We ran r2SCAN+rVV10 on SiH2(NHtBu)2 adsorbed on bare W(110) (intact molecule, surface coverage 0.67 nm^-2) and found that its shortest Si(adsorbate)-W(surface) bond length is 2.49 Å, its shortest N(adsorbate)-W(surface) bond length is 2.50 Å, its shortest H(adsorbate)-W(surface) bond length is 1.81 Å, its maximum change in Si–H bond length upon adsorption is 0.205 Å, its maximum change in Si–N bond length upon adsorption is 0.089 Å and its maximum change in C–N bond length upon adsorption is 0.035 Å.